Simulation summary

## rhombohedral Al2GaGeSiAs3 (space group R3m, rhombohedral), (11-20) facet
r²SCAN results
IP: 5.20 eV

## rhombohedral RhPr3Te4 (space group R3m, rhombohedral)
r²SCAN+rVV10 results
lowest energy change on exchanging the positions of two dissimilar atoms: -0.14 eV

## LuHf2Pt3SnGeBi (space group C2221), (100) surface
r²SCAN results
IP: 3.99 eV

## triclinic Nb4Ti2N3Cl5F (space group P-1, triclinic), (0 0 1) facet
r²SCAN+D4 results
E_vac − EF: 4.13 eV